Computed values

At the r²SCAN level, tetragonal PdNbTi₂ (P4/mmm, #123) shows a formation energy of -0.32 eV/atom. At the r²SCAN level, orthorhombic Ga₂InAuSr (Imm2, #44) shows an electrons per atom (filled shells, Ga 4s) of 1.2, a band centre from the Fermi level (filled shells, Ga 4s) of -6.18 eV, an electrons per atom (filled shells, Ga 4p) of 2.4 and a band centre from the Fermi level (filled shells, Ga 4p) of -2.98 eV. At the r²SCAN level, orthorhombic Sn₃In₃U₂ (Pmmm, #47) shows a volume of 25.3 Å³/atom. At the r²SCAN level, tetragonal Ga₇IrBa₂ (P-4m2, #115) shows a reflectance (450 nm) of 51 %, a reflectance (550 nm) of 60 %, a reflectance (633 nm) of 62 % and a reflectance (650 nm) of 63 %. At the r²SCAN level, cubic InAuCuSc (F-43m, #216) shows a mean Bader basin volume (Sc) of 11.0 Å³, a mean Bader basin volume (Cu) of 16.7 Å³, a mean Bader basin volume (Au) of 24.4 Å³ and a mean Bader basin volume (In) of 18.7 Å³. At the r2SCAN+rVV10 level, orthorhombic CuTl₂LiTe₂ (Ibam, #72) shows a distance to the next valence band of 0.16 eV. According to r²SCAN, tetragonal Ga₂ZnSc (P4/mmm, #123) has an absorption of a small sphere in water (400 to 700 nm) of 9.6 μm²/μm³ and an absorption of a small sphere in water (700 to 1350 nm) of 4.4 μm²/μm³. At the r²SCAN level, Ti6SiC4 (Cmcm) shows a plasma frequency of 3.00 eV, a rms Fermi velocity of 3.65 ×10⁵ m/s, a resistivity times mean free path of 20.8 ×10⁻¹⁶ Ω m², a lowest plasma frequency of 2.29 eV, a highest plasma frequency of 3.73 eV and a resistivity times mean free path along best axis of 13.7 ×10⁻¹⁶ Ω m². At the r²SCAN level, orthorhombic Zn₆Au₃Ag₂ (Cmmm, #65) shows a field gradient Vzz (Ag) of 3.92 ×10²¹ V/m² and a field gradient's asymmetry (Ag) of 0.64. At the r2SCAN+rVV10 level, monoclinic GaHCl₂ (C2/c, #15) shows a nearest neighbours (Ga–H) of 1.52 Å and a nearest neighbours (Ga–Cl) of 2.17 Å. At the r²SCAN level, monoclinic Al₂Au₈V (Cm, #8) shows a resistivity times mean free path along worst axis of 36.0 ×10⁻¹⁶ Ω m². At the r²SCAN level, hexagonal NbInS₂ (P6₃/mmc, #194) shows a resistivity times mean free path along worst axis of 53.6 ×10⁻¹⁶ Ω m². According to r2SCAN+rVV10 shifted to the HSE06 gap, monoclinic Na₂SbBr₅ (C2, #5) has a refractive index at long wavelengths of 2.13, an electronic permittivity of 4.53, a refractive index at 589 nm of 3.00, a birefringence at long wavelengths of 0.172, a birefringence at 589 nm of 2.116 and an onset of direct absorption at 1 per μm of 2.03 eV. According to r²SCAN, hexagonal AlRhTi (P-62m, #189) has a mean Bader basin volume (Ti) of 10.3 Å³, a mean Bader basin volume (Rh) of 26.1 Å³ and a mean Bader basin volume (Al) of 8.5 Å³. According to r²SCAN, tetragonal Zn₂ULaSb₂O₂ (P4mm, #99) has an energy above hull of 56 meV/atom, a cohesive energy of 4.64 eV/atom, a density of 7.80 g/cm³ and a formation energy with spin-orbit coupling of -1.734 eV/atom. According to r²SCAN, orthorhombic Ga₄Pt₄La₃ (Immm, #71) has an electrons per atom (filled shells, La 5d) of 2.1, a band centre from the Fermi level (filled shells, La 5d) of -3.06 eV, an electrons per atom (filled shells, La 4f) of 0.2, a band centre from the Fermi level (filled shells, La 4f) of -2.31 eV, an electrons per atom (filled shells, Pt 5d) of 8.9 and a band centre from the Fermi level (filled shells, Pt 5d) of -3.59 eV. At the r2SCAN+rVV10 level, monoclinic GaLaSe₂ (Pm, #6) shows an electrons per atom (filled shells, La 5d) of 1.9, an electrons per atom (filled shells, La 4f) of 0.2, a band centre from the valence band top (filled shells, La 4f) of -2.03 eV, an electrons per atom (filled shells, Ga 4s) of 1.4, a band centre from the valence band top (filled shells, Ga 4s) of -5.20 eV and an electrons per atom (filled shells, Ga 4p) of 1.5. According to r2SCAN+U+rVV10, rhombohedral VK₃Br₆ (R-3c, #167) has a mean spins with what they induce (V) of 2 μB. At the r²SCAN level, hexagonal Ir₂Ca (P6₃/mmc, #194) shows a shear modulus of 79.1 GPa, a Young's modulus of 208 GPa, a Poisson ratio of 0.31, a density of 13.3 g/cm³, a hydrostatic bulk modulus of 184 GPa and a universal anisotropy index of 0.19. According to r2SCAN+rVV10, monoclinic SnCuBiSe₃ (P2₁/m, #11) has a nearest neighbours (Cu–Se) of 2.50 Å, a nearest neighbours (Bi–Se) of 2.87 Å and a nearest neighbours (Sn–Se) of 2.99 Å. At the r2SCAN+rVV10 level, monoclinic PuCuCl₄ (C2/c, #15) shows an electron density of states mass of 7.3 m_e, an effective density of conduction states at 300 K of 5e+20 per cm³, a distance to the next conduction band of its spin of 0.00 eV, a distance to the conduction bottom of the other spin of 1.59 eV, a hole mass of 36 m_e and a hole density of states mass of 13 m_e. According to r²SCAN, tetragonal In₂Ag₇Mg₃ (I4/mmm, #139) has a plasma frequency of 7.31 eV, a rms Fermi velocity of 12.4 ×10⁵ m/s, a resistivity times mean free path of 11.8 ×10⁻¹⁶ Ω m², a lowest plasma frequency of 6.60 eV, a highest plasma frequency of 7.63 eV and a resistivity times mean free path along best axis of 10.7 ×10⁻¹⁶ Ω m². At the r²SCAN level, trigonal Al₂PrSi₂ (P-3m1, #164) shows a nearest neighbours (Al–Si) of 2.51 Å and a nearest neighbours (Pr–Si) of 3.08 Å. At the r²SCAN level, rhombohedral SnAu₃Sc₄ (R-3m, #166) shows a shear modulus of 26.5 GPa, a Young's modulus of 72.1 GPa, a Poisson ratio of 0.36, a density of 9.05 g/cm³, a hydrostatic bulk modulus of 82.9 GPa and a universal anisotropy index of 2.2.